With HSE06 on r²SCAN+rVV10 geometries, we obtain for a GaSe-type GaTe monolayer on a polar α-In2Se3 monolayer (1×1 on 1×1 cells, the polar layer strained to fit, as the polar layer's dipole switches from away from GaSe-type GaTe to toward it) (remark: not checked against measurements) a change in the valence band offset (GaSe-type GaTe's edge minus the polar layer's) of -1.252 eV, a change in the conduction band offset (GaSe-type GaTe's edge minus the polar layer's) of -1.347 eV and a change in the mean electrostatic potential at GaSe-type GaTe's atoms relative to the polar layer's of 1.222 V.

Calculations on the gas-phase reaction Al(N(CH3)2)2(MeCp) → Al(cyclo[C(CH2)CHCHCHCH])(N(CH3)2) + HN(CH3)2 with r²SCAN-D4//PBE0-D3(BJ) (remark: not checked against measurements) yield a ΔrH(298 K) of 224.7 kJ mol⁻¹.

With r2SCAN, we obtain for a substitutional nitrogen impurity (N_O) in amorphous In-Ga-Zn-O of composition In:Ga:Zn = 2:3:1 (charge 0, with N bonded to Ga at 1.87 Å, In at 2.11 Å, In at 2.23 Å) (remark: a learned potential made the glass) a net charge on that N (Bader partitioning) of -1.16 e.

Calculations on an O atom (bonded to 2 In, 1 Ga and 1 Zn; 3.83 Å from the defect) at an O vacancy (charge +2; the missing O was bonded to 1 In, 1 Ga and 1 Zn; nearest metals In at 2.6 Å, Zn at 2.9 Å and Zn at 3.4 Å) in low-density a-InGaZnO4 (ρ = 5.24 g/cm³) with r2SCAN (remark: such values missed their lab check; a learned potential made the glass; includes a lasting rearrangement of the glass) yield a ¹⁷O quadrupole coupling constant (C_Q) of 5.54 MHz and an electric field gradient asymmetry parameter of 0.49.

Calculations on the dissociation step SiCl3OH(a) → SiCl3(a) + OH(a) on the Si-terminated (10-11) slab of hexagonal MoSi2 with r²SCAN+rVV10//rev-vdW-DF2 (remark: not checked against measurements) yield an energy change of the surface reaction, each species adsorbed on its own of -0.43 eV.

Calculations on a defect pair of N on the O site and an interstitial Cu atom in α-quartz SiO2 [P3221] (charge -1, spin 1/2, about C1 symmetry, nucleus: N with 2 Si at 1.64 Å and 1 Cu at 1.90 Å, part of the defect, 1.9 Å from the atom with the most spin) with r²SCAN on HSE06 geometries (remark: this charge is never the stable one) yield a ¹⁴N quadrupole coupling constant e²qQ/h of -1.41 MHz and a N↑ − N↓ in the atom's Voronoi cell of 0.036 electrons.

Calculations on an O vacancy near the interface of amorphous HfO2 on amorphous InGaZn4O7 (0.9 Å into the amorphous InGaZn4O7 from interface 2, at a site bonded to 1 Hf + 1 In + 2 Zn) with HSE06 (remark: one site in one model; the glass itself may hold the carrier; a nearby site is lower; a lower state of another sort isn't counted; not converged with the cell's size; a lower structure may be missing; this method missed its lab check) yield a trap energy ET − EV for the +2/+1 transition, with respect to the a-InGaZn4O7 valence band of 1.51 eV, a separation between the amorphous InGaZn4O7 conduction-band edge and the +2/+1 trap level, EC − Et of 0.97 eV, a trap energy ET − EV for the +2/+1 transition, with respect to the a-HfO2 valence band of 1.53 eV and a separation between the amorphous HfO2 conduction-band edge and the +2/+1 trap level, EC − Et of 4.03 eV.

With r²SCAN+rVV10 on r²SCAN geometries, we obtain for an extra Be atom in amorphous Al2O3 (charge 0, mean over cells' lowest sites) (remark: not checked against measurements; a learned potential made the glass) a solution energy relative to bulk Be of 0.63 eV and a solution energy referenced to the isolated Be atom of -3.25 eV.

Calculations on H atom transfer from adsorbed CH3O to the Si-terminated NbSi2(10-12) surface, leaving HCHO* with harmonic transition-state theory on optB88-vdW//rev-vdW-DF2 (remark: the same calculation in rev-vdW-DF2 missed its lab check on barriers; the surface itself rearranges) yield a base-10 logarithm of the per-site reverse rate constant in s⁻¹ at 300 °C and unit coverages of 1.3.

With harmonic transition-state theory on r²SCAN+rVV10//rev-vdW-DF2, we obtain for the elementary step CH3CCH* → CH2CCH* + H* on the N-terminated (10-11) surface of ε-phase TaN (remark: the same calculation in rev-vdW-DF2 missed its lab check on barriers) a log10 k_fwd (s⁻¹) at 200 °C of 9.2, a log10 k_fwd (s⁻¹) at 300 °C of 9.9, a log10 k_fwd (s⁻¹) at 400 °C of 10.4, a base-10 logarithm of the per-site reverse rate constant in s⁻¹ at 300 °C and unit coverages of 1.9 and a log₁₀ of the surface reaction probability per collision from the gas phase at 300 °C of 0.0.

With LAK on r²SCAN geometries, we obtain for an O atom (bonded to 2 In and 2 Zn; 2.60 Å from the defect) at an O vacancy holding one H (charge +1; as H on metal; the missing O was bonded to 1 In, 1 Ga and 1 Zn; nearest metals In at 1.8 Å, Zn at 2.5 Å, Ga at 2.6 Å, In at 3.2 Å and Zn at 3.4 Å) in amorphous In-Ga-Zn oxide (In:Ga:Zn = 1:1:4) (remark: such values missed their lab check; a learned potential made the glass) a ¹⁷O quadrupole coupling constant (C_Q) of 3.03 MHz.

Calculations on PF* dissociation to F* and P* on the Ir(111) surface with r²SCAN+rVV10//rev-vdW-DF2 (remark: not checked against measurements) yield an energy change of the surface reaction, each species adsorbed on its own of 0.65 eV.

Calculations on the reaction SiHCl3(g) → SiCl3* + H* (dissociative adsorption; SiCl3 goes to the Si rest atom and H to the Si adatom) at an adatom and the nearest rest atom (bare Si and bare Si) on clean Si(111)-2×2 with adatoms (1.54 nm² cell) with r²SCAN+rVV10 (remark: so low a frequency is only rough) yield a lower bound on the magnitude of the TS imaginary frequency of 59 cm^-1.

Calculations on rs-MgO (16-f.u. supercell, 4 Mg replaced with Be) (one quasi-random cell, (111) film at -1% biaxial strain, space group P1, pseudocubic axes a ≤ b ≤ c, single domain at 0 K and fixed strain) with PBEsol (remark: the same calculation in r2SCAN+rVV10 missed its lab check; for one orientation of the dopants; r2SCAN+rVV10 misses the rise in permittivity seen in real (Be,Mg)O films) yield a mean static dielectric constant ε0 of 10.1, a static relative permittivity along the film normal of 9.42, a static dielectric constant along a of 9.62, a static κ along the b axis of 10.2 and a static permittivity parallel to the c axis of 10.5.

Calculations on the dissociation of WBr5 into WBr4 and Br in the gas phase with PBE0-D3(BJ)//ωB97X-D3(BJ) (remark: not checked against measurements) yield a bond dissociation energy at 0 K of 2.09 eV.

With transition-state theory on rev-vdW-DF2//r²SCAN+rVV10, we obtain for the reaction O-H* + Ru(EtCp)2 → O-Ru(EtCp)* + EtCpH (first ligand exchange) on hydroxylated monoclinic-phase HfO2 (-111), OH site density 2.3 per nm² terminal plus 2.3 per nm² bridging (1.31 nm² cell) (remark: r2SCAN+rVV10 missed its lab check on barriers; the products lie above the transition state; the reference surface relaxed to a lower form) a base-10 logarithm of the rate constant (s⁻¹) at 100 °C, with the adsorbed state as the initial state of -11.4, a base-10 logarithm of the rate constant (s⁻¹) at 200 °C, with the adsorbed state as the initial state of -6.3, a base-10 logarithm of the rate constant (s⁻¹) at 300 °C, with the adsorbed state as the initial state of -2.9 and a base-10 logarithm of the rate constant (s⁻¹) at 400 °C, with the adsorbed state as the initial state of -0.6.

With harmonic transition-state theory on r²SCAN+rVV10//rev-vdW-DF2, we obtain for the reaction MoO2Cl2* + Si* → MoO2Cl* + SiCl* on Si-terminated Mo5Si3(110) (remark: the same calculation in rev-vdW-DF2 missed its lab check on barriers) a base-10 logarithm of the per-site reverse rate constant in s⁻¹ at 300 °C and unit coverages of 2.0.

With B2GP-PLYP-D3(BJ)//ωB97X-D3(BJ), we obtain for the gas-phase ion-pair formation e⁻ + SiH(NEt2)2 → Si(NEt2)2⁺ + H⁻ + e⁻ (remark: not checked against measurements) a thermodynamic threshold (T = 0 K) of 8.40 eV.

With r²SCAN + Boltzmann transport with a constant mean free path, we obtain for Sn4RuMg [I4/mcm] (r2SCAN structure) (remark: this method missed its lab check; the mean Hall coefficient's sign depends on the scattering that is assumed; so anisotropic that a polycrystal's value can lie far from the mean) an ordinary Hall effect (OHE) coefficient in a weak a-axis magnetic field at 295 K (negative for electrons) of -15.2 ×10⁻¹⁰ m³/C, a RH (ordinary, B → 0, B ∥ c, T = 295 K, negative if electron-like) of -25.6 ×10⁻¹⁰ m³/C and an orientationally averaged weak-field ordinary Hall coefficient at 295 K of -18.6 ×10⁻¹⁰ m³/C.

With PBEsol on r²SCAN geometries, we obtain for a vacancy of W in amorphous W2N (mean over sites) (remark: not checked against measurements; a learned potential made the glass; sites were chosen for an easy hop of the host's atom) a defect formation energy with the W chemical potential taken from bulk W of 1.07 eV.

Calculations on the aqueous cleavage of the Si-Si bond of Si(SiH3)(CH3)(OH)-SiH3 (a cluster model of silicon with carbon) by OH⁻ (3 further explicit waters, etchant at 1 mol/L, an alternative to the lowest path found, direct path with no adduct) with ωB97M-V/SMD//B3LYP-D4 (remark: this method missed its lab check) yield a Gibbs free energy barrier at 25 °C (largest rise from the reactants or any preceding minimum) of 66.0 kJ mol⁻¹.

Calculations on the reaction Ru(cod)(CO)3(g) + 19 H2O(g) → Ru(s) + 11 CO2(g) + 25 H2(g) (cod: 1,5-cyclooctadiene) with RPBE//rev-vdW-DF2 (remark: this method missed its lab check, putting depositions too far uphill) yield a reaction energy (electronic) of 6.76 eV, a Gibbs reaction energy at 200 °C, all gases at 1 bar each of -5.96 eV, a Gibbs reaction energy at 300 °C, all gases at 1 bar each of -7.68 eV and a Gibbs reaction energy at 400 °C, all gases at 1 bar each of -9.47 eV.

Calculations on Mo on the Zr site in polar orthorhombic ZrO2 with HSE06 yield an emission linewidth at 300 K for electron capture by the +1 charge state of 0.70 eV.

Calculations on hafnium-doped wurtzite Al0.67Sc0.33N (12.5% of the cation sites) with 4.17% compensating cation vacancies (stress-free, one quasi-random Al24Sc16Hf6N48 cell) with PBEsol (remark: not checked against measurements) yield an a-axis lattice constant of 3.404 angstrom and a lattice parameter c of 4.709 angstrom.